- m-ZrO$_{2}$, scandium atom occupying a zirconium lattice site paired with a carbon atom occupying an oxygen lattice site, charge 0, spin 1/2, on the O site with 3 Zr at a mean 2.09 Å, about C1 symmetry, nucleus: Sc with 6 O at 2.07 to 2.26 Å and 1 C at 2.30 Å, part of the defect, 2.3 Å from the atom with the most spin: PBEsol on HSE06 geometries (remark: transition-metal guests' couplings missed their lab check; this charge is never the stable one) ⁴⁵Sc isotropic hfc constant -0.61 MHz, (A$_{∥}$ − a$_{iso}$)/2 for the ⁴⁵Sc nucleus 6.24 MHz